Computed values

Ca2N2S (space group C2/c) by SevenNet-l3i5 (machine-learned potential) -> Hill-averaged shear modulus GH 25.82 GPa, Young's modulus (Voigt–Reuss–Hill average) 67.98 GPa, isotropic Poisson ratio (VRH) 0.317, isotropic aggregate VP 6.024 km s⁻¹, polycrystalline shear wave velocity 3.121 km s⁻¹, Debye temperature from elastic constants 400.1 K
FrK2F3 (space group P-3m1, no. 164) by PBEsol -> Hill-averaged shear modulus GH 14.99 GPa, Young's modulus (Voigt–Reuss–Hill average) 38.35 GPa, elastic constant C11 48.45 GPa, elastic constant C12 18.44 GPa, elastic constant C13 20.92 GPa
NaYSeTe (space group R3m, no. 160) by PET-MAD-S 1.6 (machine-learned potential) -> Hill-averaged shear modulus GH 22.63 GPa, Young's modulus (Voigt–Reuss–Hill average) 55.59 GPa, elastic constant C11 75.33 GPa, elastic constant C12 18.87 GPa, elastic constant C13 18.48 GPa, elastic constant C33 49.89 GPa
MoV2C2 (space group R-3m) by PET-OMAD-S (machine-learned potential) -> Hill-averaged shear modulus GH 119.6 GPa, Young's modulus (Voigt–Reuss–Hill average) 308.4 GPa, elastic constant C11 434.6 GPa, elastic constant C12 122.0 GPa, elastic constant C13 167.8 GPa, elastic constant C33 411.0 GPa
In3AlAs2Bi2 (space group P3m1, no. 156) by PBEsol -> Hill-averaged shear modulus GH 16.70 GPa, Young's modulus (Voigt–Reuss–Hill average) 44.54 GPa, elastic constant C11 65.42 GPa, elastic constant C12 33.99 GPa, elastic constant C13 29.84 GPa, elastic constant C33 85.10 GPa
CaPdCuZn (space group R3m, no. 160) by PET-MAD-S 1.6 (machine-learned potential) -> Hill-averaged shear modulus GH 27.08 GPa, Young's modulus (Voigt–Reuss–Hill average) 70.35 GPa, elastic constant C11 126.3 GPa, elastic constant C12 55.89 GPa, elastic constant C13 28.46 GPa, elastic constant C33 74.85 GPa
Al5AsSb4 (space group I-4m2, no. 119) by PET-OMAD-S (machine-learned potential) -> Hill-averaged shear modulus GH 29.60 GPa, Young's modulus (Voigt–Reuss–Hill average) 75.12 GPa, elastic constant C11 99.51 GPa, elastic constant C12 22.67 GPa, elastic constant C13 41.08 GPa, elastic constant C33 78.89 GPa
Na4SeS (space group Pmmn, no. 59), (2,2) superlattice by PET-MAD-S 1.6+D3(BJ) (machine-learned potential) -> Hill-averaged shear modulus GH 17.94 GPa, Young's modulus (Voigt–Reuss–Hill average) 44.33 GPa, isotropic Poisson ratio (VRH) 0.236, isotropic aggregate VP 4.676 km s⁻¹, polycrystalline shear wave velocity 2.749 km s⁻¹, Debye temperature from elastic constants 316.0 K
HfNb2C2 (space group Immm, no. 71) by MACE-MPA-0 (machine-learned potential) -> Hill-averaged shear modulus GH 111.6 GPa, Young's modulus (Voigt–Reuss–Hill average) 282.6 GPa, isotropic Poisson ratio (VRH) 0.266, isotropic aggregate VP 6.159 km s⁻¹, polycrystalline shear wave velocity 3.476 km s⁻¹, Debye temperature from elastic constants 478.0 K
MgCaZn3Te5 (space group Imm2, no. 44) by SevenNet-l3i5 (machine-learned potential) -> Hill-averaged shear modulus GH 12.18 GPa, Young's modulus (Voigt–Reuss–Hill average) 32.89 GPa, isotropic Poisson ratio (VRH) 0.351, isotropic aggregate VP 3.433 km s⁻¹, polycrystalline shear wave velocity 1.646 km s⁻¹, Debye temperature from elastic constants 171.5 K
NbRu2Mo3 (space group Amm2, no. 38) by PET-OMAD-S (machine-learned potential) (remark: doubtful: the cell is unstable against strain in DFT) -> Hill-averaged shear modulus GH 67.79 GPa, Young's modulus (Voigt–Reuss–Hill average) 186.8 GPa, isotropic Poisson ratio (VRH) 0.378, isotropic aggregate VP 5.678 km s⁻¹, polycrystalline shear wave velocity 2.518 km s⁻¹, Debye temperature from elastic constants 342.4 K
LiNaGa2S4 (space group I-4) by PET-OMat-S (machine-learned potential) -> Hill-averaged shear modulus GH 16.35 GPa, Young's modulus (Voigt–Reuss–Hill average) 43.13 GPa, elastic constant C11 64.77 GPa, elastic constant C12 26.98 GPa, elastic constant C13 34.16 GPa, elastic constant C33 42.38 GPa